RPBE//rev-vdW-DF2 gives the loss of one H atom from adsorbed CH<sub>3</sub>CH<sub>2</sub>CH<sub>2</sub>C to the Rh(100) surface, leaving CH<sub>3</sub>CH<sub>2</sub>CHC* and H* (remark: not checked against measurements) a reaction energy relative to isolated adsorbed species, without coadsorbate interactions of 0.12 eV.

rev-vdW-DF2 gives the step in which adsorbed HCOOH and adsorbed F react to give adsorbed HCOO and adsorbed HF on Ir(100) (remark: not checked against measurements) a reaction energy relative to isolated adsorbed species, without coadsorbate interactions of -0.34 eV.

r2SCAN+rVV10//rev-vdW-DF2 gives the reaction Al(N(CH3)2)3I* → Al(N(CH3)2)2I* + N(CH3)2* on Al/Cu-terminated η2-CuAl(001) (axes b < c < a) (remark: this method puts whole depositions too far uphill) a reaction energy relative to isolated adsorbed species, without coadsorbate interactions of -0.04 eV.

HSE06-D3(BJ)//r2SCAN+rVV10 gives the etch step (*Si)2(*SiF)SiF → the surface without it + SiF2(g) (SiF2 leaving, with its neighbour's F; doped with As; As in place of a subsurface Si, two bonds from the site) on Si(100)(2×1) with two F atoms per dimer (one on each Si) (1.18 nm² slab model) (remark: r2SCAN+rVV10 missed its lab check on desorption; a state is metallic, and so sensitive to the k-mesh; for the first to leave a perfect terrace; for very heavy doping, and the dopant's effect is uncertain by about 0.1 eV; its electronic state is in doubt) an energy of reaction to form the isolated products of 4.30 eV.

optB88-vdW//rev-vdW-DF2 gives the HCO–H bond-breaking step CHOH* → HCO* + H* on Al-terminated D023-ZrAl<sub>3</sub>(110) (remark: not checked against measurements) a reaction energy relative to isolated adsorbed species, without coadsorbate interactions of -0.80 eV.

r2SCAN+rVV10//rev-vdW-DF2 gives the reaction NiCp(NO)* → Ni(cyclo[CCHCHCHCH])(NO)* + H* on Al-terminated Ni2Al3(10-11) (remark: this method puts whole depositions too far uphill) a reaction energy relative to isolated adsorbed species, without coadsorbate interactions of -0.05 eV.